scandium vanadium oxide Sc₃VO₆ (space group R3) by PBEsol → ΔE_f -3.2 eV atom⁻¹
PoGa2S4 (space group I4/m) by LDA → directionally averaged hole effective mass (harmonic mean) 0.662 mₑ, arithmetic mean of the Voigt and Reuss shear moduli 22.84 GPa, VRH Young's modulus 53.20 GPa, elastic stiffness c11 58.56 GPa, elastic stiffness c12 -7.71 GPa
Sc₆As₂PSe₃ (space group C2/m) by HSE06 → V/N 20 A^3/atom
gadolinium tin oxide GdSnO (space group P4/nmm) by PBEsol → net spin moment 2.3 μB/atom
zirconium diselenide (space group Cmc2₁) by SevenNet-0+D3(BJ) (machine-learned potential) → maximum zone-centre phonon frequency ω_max of the modelled cell 246.3 cm-1
PdAgZnIn intermetallic (space group F4̄3m) by PBEsol → bulk modulus B 126 GPa
niobium zirconium carbide NbZr₂C (space group Cmcm), (010) biaxial strain, ε = +2% by LDA → DOS near E_F (about ±0.2 eV) 0.943 states/eV per atom
Zn₂F₃I (space group Cm) by PET-MAD-S 1.6+D3(BJ) (machine-learned potential) (remark: without LO-TO splitting) → highest optical phonon frequency at Γ 490 cm-1
La₂RuPd intermetallic (space group Amm2) by r2SCAN → calculated bandgap 0.0 eV
Sc3ZrCu2 (space group P4/mmm), +2.4% biaxial strain in the (001) plane, other dimensions held by PET-OMat-S (machine-learned potential) → frequency of the lowest Γ-point optical mode (negative values denote imaginary frequencies) 85.83 cm-1
Si₃C (space group P3m1) by GAM → V/N 15 A^3/atom
Ca₂AsF (space group Pmmn) by DD-PBE0 → calculated minimum direct band gap 1.993 eV
ScIrRhGa intermetallic (space group F4̄3m) by WC → V/N 15 A^3/atom
GaInCuAuTeSe₃ (space group P1) by PET-OMat-S (machine-learned potential) → aggregate shear-wave velocity V_S 1.602 km s⁻¹, elastic-constant Debye temperature T_D 178.7 K
ZrAu₂ intermetallic (space group I4/mmm) by MACE-MPA-0 (machine-learned potential) → V/N 19 A^3/atom
Co₃CuAl₄ intermetallic (space group P4/mmm) by optPBE-vdW → ΔE_f -0.5 eV atom⁻¹
V₃Zn intermetallic (space group Cmmm) by HSE12s → DOS near E_F (about ±0.2 eV) 0.637 states/eV per atom, mean Fermi speed 4.485 10⁵ m/s, arithmetic mean of the Voigt and Reuss shear moduli 56.75 GPa, VRH Young's modulus 153.6 GPa, Poisson's ratio (Hill) 0.353, polycrystalline longitudinal elastic wave velocity v_l 6.053 km s⁻¹
Ru₂BaGeAs (space group I4mm) by HISS (remark: without LO-TO splitting) → highest optical phonon frequency at Γ 299 cm-1
V₄Se₄Br₃Cl (space group Cm) by HSE06+D3(BJ) → ΔE_f -1.3 eV atom⁻¹
Cs2AgBiBr6 (space group Fm-3m), at 2 GPa by r2SCAN → effective mass of electrons 0.29 mₑ
lanthanum titanium telluride La₂TiTe (space group R3̄m), in the unit cell of La₂IrTe by HSE06 → DOS near E_F (about ±0.2 eV) 0.635 states/eV per atom, spin polarization around the Fermi energy -18.00 %, maximum local spin moment 1.908 Bohr magnetons
cesium rubidium gold bromide CsRb₃AuBr₃ (space group Amm2) by r2SCAN → mean high-frequency relative permittivity 2.681, orientationally averaged refractive index in the long-wavelength limit 1.637
FeLuNO (space group P4/mmm) by r2SCAN → unit-cell edge length a 3.311 Å, c-axis lattice parameter 4.314 Å, theoretical density 9.158 g/cm³, average nearest-neighbor distance ⟨d_NN⟩ 2.157 Å
Hg₂Cd₃S₄Te (space group Imm2) by PET-MAD-S 1.6 (machine-learned potential) (remark: without LO-TO splitting) → highest optical phonon frequency at Γ 265 cm-1
scandium gallium nitride Sc₂Ga₃N₅ (space group Imm2), in the unit cell of Sc₂Al₃N₅ by r2SCAN → average nearest-neighbor distance ⟨d_NN⟩ 1.949 Å, average distance from the Ga site to its 4 nearest neighbors 1.931 Å
LaAuCuGa intermetallic (space group R3m) by r2SCAN+rVV10 → DOS near E_F (about ±0.2 eV) 0.655 states/eV per atom, mean Fermi speed 4.133 10⁵ m/s
Ag2InGaO4 (space group P-6m2) by MS0 → effective mass of electrons 0.32 mₑ
Bi₂Ti₄Sb₅As (space group Amm2), (010) biaxial strain, ε = -2.4% by LDA → calculated bandgap 0.0 eV
lithium calcium silicide Li₂CaSi (space group F4̄3m) by PBEsol → ΔE_f -0.3 eV atom⁻¹
thallium scandium fluoride TlScF₆ (space group R3̄), at p = 5 GPa by HSE06 → relative volume change -22.61 %
Zn₃Hg₂Se₄Te (space group R3m) by MACE-MPA-0 (machine-learned potential) → ΔE_f -0.4 eV atom⁻¹
In2Al3As3P2 (space group Imm2), at 8 GPa by PBEsol → V/N 22 A^3/atom